{"compound": "W₇Ti₂CsSi₁₈N₃₆", "space_group": "P6̄m2, hexagonal", "method": "r²SCAN", "remark": "the magnetic order is undecided", "maximum on-site magnetic moment [μB]": 0.13, "μ_0M_s [T]": 0.01, "magnitude of the spin polarisation of the Fermi-level density of states [%]": 26}
{"compound": "titanium niobium cobalt germanide (TiNb₃Co₄Ge₄)", "space_group": "P4̄3m, cubic", "method": "r²SCAN", "remark": "the magnetic order is undecided", "maximum on-site magnetic moment [μB]": 0.25, "μ_0M_s [T]": 0.00, "magnitude of the spin polarisation of the Fermi-level density of states [%]": 0.00, "magnetic energy difference ΔE = E_other − EFM (lowest-energy other order) [meV per magnetic atom]": -1}
{"compound": "IrPt₄NiCu₄Te₁₁I₄", "space_group": "C2/m, monoclinic", "method": "r2SCAN+rVV10", "maximum on-site magnetic moment [μB]": 0.32, "μ_0M_s [T]": 0.00, "magnitude of the spin polarisation of the Fermi-level density of states [%]": 0.00, "magnetic energy difference ΔE = E_other − EFM (lowest-energy other order) [meV per magnetic atom]": -5}
{"compound": "Cd6Zr7Tc(BO3)14", "space_group": "R-3", "method": "r²SCAN", "remark": "the magnetic order is undecided", "maximum on-site magnetic moment [μB]": 3.60, "μ_0M_s [T]": 0.08, "magnetic energy difference ΔE = E_other − EFM (lowest-energy other order) [meV per magnetic atom]": -1}
{"compound": "manganese silicide (Mn₄Si₇)", "space_group": "P4̄c2, tetragonal", "method": "r²SCAN", "maximum on-site magnetic moment [μB]": 0.66, "μ_0M_s [T]": 0.00}
{"compound": "CrAsO₄", "space_group": "Imma, orthorhombic", "method": "HSE06", "remark": "the magnetic order is undecided", "maximum on-site magnetic moment [μB]": 2.46, "μ_0M_s [T]": 0.15, "magnetic energy difference ΔE = E_other − EFM (lowest-energy other order) [meV per magnetic atom]": -3}
{"compound": "Ti₅Au₄ intermetallic", "space_group": "C2/m, monoclinic", "method": "r²SCAN", "remark": "the magnetic order is undecided", "maximum on-site magnetic moment [μB]": 1.10, "μ_0M_s [T]": 0.00, "magnitude of the spin polarisation of the Fermi-level density of states [%]": 0.00, "magnetic energy difference ΔE = E_other − EFM (lowest-energy other order) [meV per magnetic atom]": -1}
{"compound": "IrPd₁₂Cu₇Au₁₂ intermetallic", "space_group": "Pm3̄m, cubic", "method": "r²SCAN", "maximum on-site magnetic moment [μB]": 0.52, "μ_0M_s [T]": 0.00, "magnitude of the spin polarisation of the Fermi-level density of states [%]": 0.00, "magnetic energy difference ΔE = E_other − EFM (lowest-energy other order) [meV per magnetic atom]": -5.6}
{"compound": "TiGe2V2O10", "space_group": "P42/mnm", "method": "r2SCAN+U", "maximum on-site magnetic moment [μB]": 0.83, "μ_0M_s [T]": 0.00, "magnetic energy difference ΔE = E_other − EFM (lowest-energy other order) [meV per magnetic atom]": -2}
{"compound": "KMn5Ge3", "space_group": "P4/nmm", "method": "r²SCAN", "remark": "the magnetic order is undecided", "maximum on-site magnetic moment [μB]": 3.75, "μ_0M_s [T]": 0.68, "magnitude of the spin polarisation of the Fermi-level density of states [%]": 1, "magnetic energy difference ΔE = E_other − EFM (lowest-energy other order) [meV per magnetic atom]": -92}
{"compound": "chromium carbide (Cr₇C₅)", "space_group": "C2/m, monoclinic", "method": "r²SCAN", "remark": "the magnetic order is undecided", "maximum on-site magnetic moment [μB]": 2.29, "magnitude of the spin polarisation of the Fermi-level density of states [%]": 13}
{"compound": "Sc2Zr3ZnSb3", "space_group": "P63/mcm", "method": "r2SCAN+rVV10", "maximum on-site magnetic moment [μB]": 0.30, "μ_0M_s [T]": 0.00, "magnitude of the spin polarisation of the Fermi-level density of states [%]": 0.00, "magnetic energy difference ΔE = E_other − EFM (lowest-energy other order) [meV per magnetic atom]": -15}
{"compound": "Ag4TiNb3O12", "space_group": "R3c", "method": "r²SCAN", "remark": "the magnetic order is undecided", "maximum on-site magnetic moment [μB]": 0.14, "μ_0M_s [T]": 0.05, "magnitude of the spin polarisation of the Fermi-level density of states [%]": 95}
{"compound": "lead ruthenium oxide (Pb₃Ru₃O₁₀)", "space_group": "P23, cubic", "method": "r²SCAN", "maximum on-site magnetic moment [μB]": 1.29, "μ_0M_s [T]": 0.03, "magnitude of the spin polarisation of the Fermi-level density of states [%]": 94, "magnetic energy difference ΔE = E_other − EFM (lowest-energy other order) [meV per magnetic atom]": -122}
{"compound": "Ni4In3SnO12", "space_group": "R3", "method": "r²SCAN", "maximum on-site magnetic moment [μB]": 1.48, "μ_0M_s [T]": 0.00, "magnetic energy difference ΔE = E_other − EFM (lowest-energy other order) [meV per magnetic atom]": -5}
{"compound": "titanium zinc carbide (Ti₃Zn₃C)", "space_group": "Fd3̄m, cubic", "method": "r²SCAN", "maximum on-site magnetic moment [μB]": 0.20, "μ_0M_s [T]": 0.12, "magnitude of the spin polarisation of the Fermi-level density of states [%]": 23, "magnetic energy difference ΔE = E_other − EFM (lowest-energy other order) [meV per magnetic atom]": 4}
{"compound": "iron molybdenum nitride (FeMoN₂)", "space_group": "P6₃mc, hexagonal", "method": "r²SCAN", "maximum on-site magnetic moment [μB]": 3.43, "μ_0M_s [T]": 0.00, "magnitude of the spin polarisation of the Fermi-level density of states [%]": 0.00, "magnetic energy difference ΔE = E_other − EFM (lowest-energy other order) [meV per magnetic atom]": -6}
{"compound": "W₄NiCuO₁₁Te₂", "space_group": "I4̄m2, tetragonal", "method": "r²SCAN", "remark": "the magnetic order is undecided", "maximum on-site magnetic moment [μB]": 0.19, "μ_0M_s [T]": 0.01, "magnitude of the spin polarisation of the Fermi-level density of states [%]": 3, "magnetic energy difference ΔE = E_other − EFM (lowest-energy other order) [meV per magnetic atom]": 1}
{"compound": "Fe6Al7", "space_group": "R-3m", "method": "r²SCAN", "maximum on-site magnetic moment [μB]": 2.48, "μ_0M_s [T]": 0.00, "magnitude of the spin polarisation of the Fermi-level density of states [%]": 0.00, "magnetic energy difference ΔE = E_other − EFM (lowest-energy other order) [meV per magnetic atom]": -35}
{"compound": "Y5Ru2O12", "space_group": "C2/m", "method": "r²SCAN", "maximum on-site magnetic moment [μB]": 1.34, "μ_0M_s [T]": 0.00, "magnetic energy difference ΔE = E_other − EFM (lowest-energy other order) [meV per magnetic atom]": -12}
{"compound": "RhCu₁₅B₁₆Se₁₆S₁₆", "space_group": "P1, triclinic", "method": "r2SCANh", "maximum on-site magnetic moment [μB]": 1.15, "μ_0M_s [T]": 0.02}
{"compound": "magnesium nickel vanadium oxide (Mg₇Ni₄V₄O₁₇)", "space_group": "P1, triclinic", "method": "HSE06", "maximum on-site magnetic moment [μB]": 1.70, "μ_0M_s [T]": 0.15, "magnetic energy difference ΔE = E_other − EFM (lowest-energy other order) [meV per magnetic atom]": -203}
{"compound": "K2CoO3", "space_group": "Cmcm", "method": "r²SCAN", "maximum on-site magnetic moment [μB]": 2.75, "μ_0M_s [T]": 0.00, "magnetic energy difference ΔE = E_other − EFM (lowest-energy other order) [meV per magnetic atom]": -389.7}
{"compound": "barium technetium oxide (Ba₄TcO₆)", "space_group": "I4/mmm, tetragonal", "method": "r²SCAN", "maximum on-site magnetic moment [μB]": 1.51, "μ_0M_s [T]": 0.00, "magnetic energy difference ΔE = E_other − EFM (lowest-energy other order) [meV per magnetic atom]": -300}